Computed values

[RPBE ΔSCF on r2SCAN+rVV10 geometries] Mo(110) with half a monolayer of O adsorbed at three-fold hollows in a (2×1) pattern, surface Mo atom (bonded to 2 O and 10 Mo, and to C of the adsorbate; 1.0 Å below the adsorbate-free surface's top heavy atom) beside reacted Hf(MeCp)2Me(OMe) (split into C13H17HfO (on Mo and O) and CH3 (on Mo)), θ = 0.55 nm⁻² (remark: its lab check passed, but had no case like this; other products may be lower): BE(Mo 3d5/2) relative to the Fermi edge with single-line experimental calibration = 228.33 eV, Mo 3d5/2 core-level shift with respect to the substrate line = 0.43 eV
[r2SCAN ΔSCF] (010)-oriented monoclinic HfO2 between (110)-oriented molybdenum electrodes with an additional 5.6 oxygen atoms per square nanometre, Mo atom (bonded to 1 Si at 2.47 Å and 12 Mo at 2.62 to 3.15 Å; bonded to the added Si; 2.3 Å into the electrode from the electrode's outer plane) at Si on Mo's site (0.4 Å into the electrode from the electrode's outer plane) in a stack (remark: atoms' shifts narrowly missed their lab check; one small model of the interface; includes a wider rearrangement of the stack): Mo 3d5/2 XPS peak position in binding energy (E_F = 0, calibrated to one measured peak) = 227.94 eV, ΔBE of Mo 3d (reference: mean line inside the electrode, defect absent) = -0.20 eV